Simulation summary

crystal & space group & system & functional & result & experimental value \\
\hline
Fe3Co2Pd & P-3m1 & - & SevenNet-0 (machine-learned potential) & stiffness matrix element C44 31.85 GPa; Poisson's ratio (Hill) 0.338; polycrystalline longitudinal elastic wave velocity vl 4.886 km/s; isotropic aggregate VS 2.416 km/s; Debye temperature from elastic wave velocities 351.3 K & - \\
InAlN2 & No. 156 & (0001) in-plane biaxial strain of -3% & HSE06 & computed Eg (direct) 0.924 eV & Al0.5In0.5N (alloy, wurtzite, P63mc): optical gap 2.56 eV (film, sputtered on sapphire, degenerate n-type 10^20-10^21 cm-3, Burstein-Moss shifted) \\